First-principles data

Compound  Symmetry  Method  Tl 6s orbital occupancy per atom  Band center ε_6s − E_VBM of occupied Tl states [eV]  Tl 6p orbital occupancy per atom  V 3d orbital occupancy per atom  Band center ε_3d − E_VBM of occupied V states [eV]  Br 4p orbital occupancy per atom
Tl2VBr4Cl2  C2/m  r2SCAN+U+rVV10  2.0  -3.37  0.8  3.4  -2.58  5.3